Calculated properties

Within AK13, Sb substituting for C in 3R beta-CuCNS (R3m) (1 in 8) is found to have a total spin moment ms of the cell of 1 Bohr magnetons and a maximum atom-resolved spin moment of 0.579 Bohr magnetons.

Within GGA-PBEsol, P at the O position (P(O)) in rhombohedral silver fulminate (AgNCO) (sublattice concentration 1/6) (remark: doubtful) is found to have a total spin moment ms of the cell of 0.499 Bohr magnetons and a maximum atom-resolved spin moment of 0.059 Bohr magnetons.

The neutral Cl self-interstitial (Cl(i)) in Cs2RbAlCl6 (Fm-3m, no. 225) (30-atom supercell) was studied in LDA, where its total spin moment ms of the cell equals 1 Bohr magnetons and its maximum atom-resolved spin moment equals 0.531 Bohr magnetons.

Within r²SCAN, Sc at the Ba position (Sc(Ba)) in Ba2LaRuO6 (P-1, no. 2) (sublattice concentration 1/6) (remark: not the ground state) is found to have a total spin moment ms of the cell of 8 Bohr magnetons and a maximum atom-resolved spin moment of 1.706 Bohr magnetons.

A neutral Lu vacancy (V(Lu)) in KLuO2 (R-3m, no. 166) (28-atom supercell) was studied in LDA (remark: doubtful: the moment doesn't fit the electron count, so bands are partly filled on this k-mesh), where its total spin moment ms of the cell equals 2.88 Bohr magnetons and its maximum atom-resolved spin moment equals 0.225 Bohr magnetons.

Within GGA-PBEsol, Hg at the In position (Hg(In)) (site 2 of 4) in In4Ga2AsSb5 (P3m1, no. 156) (sublattice concentration 1/12) (remark: doubtful) is found to have a total spin moment ms of the cell of 0.314 Bohr magnetons and a maximum atom-resolved spin moment of 0.030 Bohr magnetons.

Within HSEsol, P substituting for S (site 1 of 3) in a sheet of FeNb2S6 (1 in 18) (remark: doubtful: the cell's symmetry or starting geometry may have kept it from a lower structure) is found to have a total spin moment ms of the cell of 8.008 Bohr magnetons and a maximum atom-resolved spin moment of 2.954 Bohr magnetons.

P substituting for S (next to 2 Cd and 2 Mg) in Mg3Cd3S2Te4 (P1) (1 in 6) was studied in r²SCAN, where its total spin moment ms of the cell equals 1 Bohr magnetons and its maximum atom-resolved spin moment equals 0.448 Bohr magnetons.

Within GGA-PBEsol, S at the Cl position (S(Cl)) in a sheet of LiO2Cl (sublattice concentration 1/8) is found to have a total spin moment ms of the cell of 1 Bohr magnetons.

Co at the Ge position (Co(Ge)) in spinel Ni2GeO4 (sublattice concentration 1/8) was studied in r²SCAN (remark: doubtful: the run may have ended in a false, metastable or unconverged electronic or spin state), where its total spin moment ms of the cell equals 33 Bohr magnetons and its maximum atom-resolved spin moment equals 2.161 Bohr magnetons.

A neutral In vacancy (V(In)) (site 3 of 3) in In3Al5N8 (Cm, no. 8) (48-atom supercell) was studied in GGA-PBEsol, where its total spin moment ms of the cell equals 3 Bohr magnetons and its maximum atom-resolved spin moment equals 0.500 Bohr magnetons.

Within r²SCAN, Ga at the Si position (Ga(Si)) in AgAlSiO4 (I-4, no. 82) (sublattice concentration 1/5) is found to have a total spin moment ms of the cell of 1 Bohr magnetons and a maximum atom-resolved spin moment of 0.118 Bohr magnetons.

Within GGA-PBEsol, the neutral Mn self-interstitial (Mn(i)) in MnWO4 (Cmcm, no. 63) (36-atom supercell) (remark: not the ground state) is found to have a total spin moment ms of the cell of 33 Bohr magnetons and a maximum atom-resolved spin moment of 4.130 Bohr magnetons.

Lu at the Ba position (Lu(Ba)) in BaCa2ZnSe4 (Cmcm, no. 63) (25% Lu doping) was studied in r²SCAN (remark: doubtful), where its total spin moment ms of the cell equals 0.118 Bohr magnetons and its maximum atom-resolved spin moment equals 0.010 Bohr magnetons.

Li at the Mg position (Li(Mg)) in RbNaMg2Bi2 (P4mm, no. 99) (sublattice concentration 1/8) was studied in TPSS (remark: doubtful), where its total spin moment ms of the cell equals 0.274 Bohr magnetons and its maximum atom-resolved spin moment equals 0.050 Bohr magnetons.

Re at the In position (Re(In)) in orthorhombic LaInO3 (Pnma, no. 62) (12.5% Re doping) was studied in GAM, where its total spin moment ms of the cell equals 2.004 Bohr magnetons and its maximum atom-resolved spin moment equals 1.696 Bohr magnetons.

Within B3PW91, Hf at the Sr position (Hf(Sr)) in alpha-SrTa2O6 (sublattice concentration 1/4) (remark: doubtful) is found to have a total spin moment ms of the cell of 0.500 Bohr magnetons and a maximum atom-resolved spin moment of 0.224 Bohr magnetons.

In at the Pb position (In(Pb)) (site 3 of 3) in Pb3TiSn2O9 (P3m1, no. 156) (sublattice concentration 1/6) was studied in vdW-DF-cx (remark: doubtful), where its total spin moment ms of the cell equals 0.440 Bohr magnetons and its maximum atom-resolved spin moment equals 0.228 Bohr magnetons.

Ge substituting for Al in LiCuAl2Se4 (I-42m) (1 in 8) was studied in GGA-PBEsol (remark: doubtful), where its total spin moment ms of the cell equals 0.091 Bohr magnetons and its maximum atom-resolved spin moment equals 0.014 Bohr magnetons.

In at the Zn position (In(Zn)) (site 2 of 2) in MgCdZnSe3 (P3m1, no. 156) (sublattice concentration 1/6) was studied in HSE (remark: doubtful), where its total spin moment ms of the cell equals 0.500 Bohr magnetons and its maximum atom-resolved spin moment equals 0.154 Bohr magnetons.

Within r²SCAN, Y substituting for Ta in wolframite-type GaTaO4 (P2/c) (1 in 4) is found to have a total spin moment ms of the cell of 2 Bohr magnetons and a maximum atom-resolved spin moment of 0.316 Bohr magnetons.

Hg at the Na position (Hg(Na)) in NaHF2 (Pnnm, no. 58) (sublattice concentration 1/8) was studied in AM05, where its total spin moment ms of the cell equals 1 Bohr magnetons and its maximum atom-resolved spin moment equals 0.565 Bohr magnetons.

Re at the Ge position (Re(Ge)) in Ag2CdGeS4 (Pmn2_1, no. 31) (sublattice concentration 1/4) was studied in r²SCAN+rVV10, where its total spin moment ms of the cell equals 1 Bohr magnetons and its maximum atom-resolved spin moment equals 0.504 Bohr magnetons.

Within PBEsol+SOC, Ge at the O position (Ge(O)) (2-fold site) in CuSiO3 (Pmma, no. 51) (sublattice concentration 1/24) (remark: not the ground state; doubtful: the moment doesn't fit the electron count, so bands are partly filled on this k-mesh) is found to have a total spin moment ms of the cell of 7.557 Bohr magnetons, a maximum atom-resolved spin moment of 0.619 Bohr magnetons and a largest absolute orbital contribution to an atom's magnetic moment of 0.058 Bohr magnetons.